Task: estimate the DFT-PBEsol result for AuAg4CuSn4 (Pm) (at 2 GPa).
Answer: volume 20.2 Å³/atom

Q: What does r2SCAN+D3(BJ) give for Nb4Se3S5 (Cm) (Cm order with 50% unlike pairs)?
A: The volume is 20.4 Å³/atom.

Q: What does DFT-r2SCAN give for ZnCdSiO$_4$ (P2/m)?
A: The energy of formation is -2.00 eV/atom.

Task: estimate the DFT-r2SCAN result for InCu$_6$Ge (P4/mmm).
Answer: computed band gap 0.00 eV

Q: What does DFT-PBEsol give for ZnPtTaLi (F-43m)?
A: The energy of formation is -0.44 eV/atom.

Task: estimate the DFT-PBEsol result for Zn$_3$SiGe$_2$C$_3$S$_3$ (P31c).
Answer: volume 14.6 Å³/atom

Q: What does DFT-PBEsol give for SnGa$_2$Ir$_2$ (P-3m1)?
A: The density is 12.44 g/cm³, the mean distance to the nearest neighbour is 2.506 Å, the lattice constant a is 4.390 Å, the lattice constant c is 5.139 Å and the mean distance from the Ir site to its 11 nearest neighbours is 2.761 Å.

Task: estimate the DFT-PBEsol result for Mn2NiPdAl4 (Pmmm).
Answer: net moment 0.50 μB/atom

Task: estimate the DFT-PBEsol result for ZnAgLaSr (Pm) (Pm atomic arrangement with 75% mixed pairs).
Answer: volume 28.1 Å³/atom

Task: estimate the DFT-r2SCAN result for BiMgKI$_6$ (P312) ((0001) in-plane biaxial strain of +1%) (remark: doubtful).
Answer: hole mass (harmonic mean over directions) 2.228 m_e

Q: What does DFT-PBEsol give for Ca2SF2 (P-3m1)?
A: The shear modulus (Hill average) is 41.23 GPa, the Young's modulus (Hill average) is 104.0 GPa, the elastic constant C11 is 115.9 GPa, the elastic constant C12 is 42.90 GPa and the elastic constant C13 is 51.75 GPa.

Task: estimate the DFT-HSE06 result for PdAu$_3$ (I4/mmm) (cell parameters taken from Au$_3$Cu).
Answer: computed band gap 0.00 eV

Task: estimate the DFT-PBEsol result for La4PTe2Se (P2/m) (remark: without LO-TO splitting).
Answer: top optical phonon 261 cm-1

Task: estimate the rev-vdW-DF2 result for C$_3$H$_5$NSe$_2$ (P-1) (remark: doubtful: it includes the strain energy of another functional's geometry).
Answer: energy of formation 0.03 eV/atom

Task: estimate the MGGAC result for Al$_5$CuRh$_4$ (P4/mmm).
Answer: reflectance at 589 nm 54.20 %, refractive index at 589 nm 2.324, extinction coefficient at 589 nm 3.041, refractive index at 193 nm 2.196 and extinction coefficient at 193 nm 1.857

Task: estimate the PET-OMat-S (machine-learned potential) result for Ir$_4$FeLa$_2$Si$_3$ (P-4m2) (remark: not the ground state).
Answer: bulk modulus 151 GPa

Task: estimate the DFT-r2SCAN result for In$_3$HgZn$_2$Ba$_6$ (Immm).
Answer: volume 37.0 Å³/atom

Q: What does SCAN+rVV10 give for Ti$_2$W$_3$Ta$_2$ (R-3m)?
A: The volume is 16.2 Å³/atom.

Task: estimate the PET-OMat-S (machine-learned potential) result for GaCu$_8$ (I4/mmm).
Answer: lowest optical phonon at the zone centre (negative if imaginary) 133.8 cm⁻¹

Q: What does DFT-PBEsol give for GaNbF8 (Cmmm) (remark: without LO-TO splitting)?
A: The top optical phonon is 738 cm-1.

Task: estimate the DFT-HSE06 result for Pt$_3$Nb (Pm-3m) (-1.5% [001] uniaxial strain).
Answer: computed band gap 0.00 eV

Task: estimate the PBEsol+DMFT result for Ni$_2$Ba$_3$O$_6$ (I4/mmm) (-2.4% (100) biaxial strain, out-of-plane dimension fixed).
Answer: largest lasting moment of a d shell in the paramagnet 0.880 μB, largest instantaneous moment of a d shell 1.450 μB and mass enhancement of the quasiparticles 2.740

Task: estimate the MACE-MPA-0 (machine-learned potential) result for Y3TaS7 (Cmcm).
Answer: lowest optical phonon at the zone centre (negative if imaginary) -70.30 cm⁻¹

Task: estimate the DFT-PBEsol result for CoHgC$_4$N$_4$Se$_4$ (I-4) ((001) in-plane biaxial strain of +1.6%) (remark: doubtful: it relaxed to a cell whose proportions differ from the given one's by over 8%).
Answer: hole mass (harmonic mean over directions) 1.959 m_e, largest spin moment on one atom 2.255 μB, energy relative to the unstrained cell 0.577 meV/atom and mean in-plane stress, positive in tension 0.274 GPa